DFT results

TM run on Rh2Ni2AsP in P4mm, Ir-on-Rh substitution (next to 1 P), 1 out of 8 finished: density of electronic states g(E) within roughly 0.4 eV on either side of the Fermi level = 0.222 states/eV per atom
DFT (PBEsol) run on Ti6N5 in C2/m finished: Debye temperature Θ_D from the average sound velocity = 843.7 K
HSE12s run on Cs3TaO4 in I-42m, (100)-oriented surface, film thickness 9.2 Å finished: calculated minimum direct energy gap = 3.694 eV
DFT (PBEsol) run on Ti3PdPt2Ge2Si in Amm2 (remark: doubtful: the average over energy may be far from the value at the Fermi level itself, and can even change the other way) finished: density of electronic states g(E) within roughly 0.4 eV on either side of the Fermi level = 0.649 states/eV per atom
HSE06 hybrid DFT run on TlPO3 in P21/c finished: calculated energy gap = 5.04 eV
r2SCAN+SOC run on Sc4Pd2AuGa in R-3m, (10-10)-oriented surface, film thickness 5.4 Å finished: density of electronic states g(E) within roughly 0.2 eV on either side of the Fermi level = 0.736 states/eV per atom
r2SCAN meta-GGA run on Ti3Cu2Al in P4/mmm, neutral Ti-on-Al antisite, 24-atom cell, from the pure elements finished: E_f = 1.01 eV
r2SCAN meta-GGA run on Hf2CSn in R-3m finished: density of electronic states g(E) within roughly 0.4 eV on either side of the Fermi level = 0.426 states/eV per atom
DFT (PBEsol) run on HgAs2 in P-3m1 finished: cell volume per atom = 22.4 Å^3/atom
r2SCAN meta-GGA run on pyrite-type SnO2, Zn-on-Sn substitution, 1 out of 16 finished: unit-cell parameter a = 5.094 Å, average bond length at the dopant site (6 nearest neighbors) = 2.078 Å, relative change in volume per atom = -0.416 %
DFT (PBEsol) run on Mn3Cu3Se8 in R-3m, Co-on-Cu substitution (4-fold site), 1 out of 6 (remark: doubtful) finished: unit-cell parameter a = 7.046 Å, unit cell dimension c = 17.90 Å, average bond length at the dopant site (4 nearest neighbors) = 2.260 Å, relative change in volume per atom = -0.971 %
r2SCAN+rVV10 run on CoPt2 in I4/mmm, (100) surface, 5.4 Å film finished: density of electronic states g(E) within roughly 0.2 eV on either side of the Fermi level = 0.689 states/eV per atom, spin polarization near E_F = -20.11 %, maximum local spin moment = 2.306 μ_B